Computed values

Crystal; Symmetry; System; Method; E_form [eV atom⁻¹]
Dy₂MoO₅; P2/m; -; DFT-r2SCAN; -3.27
Ni₂PdSnO₅; Pm; -; r2SCAN+U+rVV10; -1.29
NaSr6NiTi2O12; R32; -; DFT-r2SCAN; -2.87
YRu₃P₄; P6̄m2; -; r2SCAN+rVV10; -0.66
Ge₆Sb; R3̄m; -; DFT-r2SCAN; 0.03
K₆MgSi₈; Pa3̄; -; DFT-r2SCAN; -0.10
V₄Co₂BeB₁₂; Immm; -; DFT-r2SCAN; -0.54
Sc3Sn4B; P-1; -; DFT-r2SCAN; -0.51
La₂PdAg₂Bi₄; P4/nmm; -; r2SCAN+rVV10; -0.66
Fe₄SnSe₃S₂; I4/mmm; -; r2SCAN+rVV10; -0.39
GaAlGeO5; P2/m; no spin; r2SCAN+U; -2.46
NaBaCd₂GeBi; P2₁/m; -; r2SCAN+rVV10; -0.49
NiCo3S4; P-42m; -; r2SCAN+rVV10; -0.37
HgNiSe2; C2/m; -; r2SCAN+rVV10; -0.28
Cu₂Zn₃S₄; P3m1; NSP calculation; r2SCAN+rVV10; -0.70
HfTa2O7; P21/c; -; r2SCAN+rVV10; -3.34
MgGa₂TiO₆; P2/c; -; r2SCAN+rVV10; -2.71
ScB; Pnma; -; DFT-r2SCAN; -0.57
paracelsian-type SrGa₂Si₂O₈; -; -; DFT-r2SCAN; -2.78
Ni2Pt3; P4132; -; DFT-r2SCAN; -0.04
Hf₂TaC₂N; P4/nmm; -; DFT-r2SCAN; -1.25
Au₂WSiTe₅; P1̄; -; r2SCAN+rVV10; 0.02
SnVO2; Cmcm; -; r2SCAN+U+rVV10; -1.85
TiMnB₄; Pbam; -; DFT-r2SCAN; -0.59
NiBe2; Fd-3m; -; DFT-r2SCAN; -0.30
W3SiN5; P-3; -; DFT-r2SCAN; -0.73
CaNiO₂; R3̄m; -; r2SCAN+U; -2.21
Mn2AuGa; I4/mmm; -; DFT-r2SCAN; -0.25
RbTlI₂Br₂; Ama2; -; DFT-HSE06; -0.96
Ga₂SiS₅; C2/m; -; r2SCAN+rVV10; -0.75
BiCoGaO₆; P1; -; r2SCAN+U+rVV10; -1.23
CaMnSiO₅; C2/c; -; DFT-r2SCAN; -2.80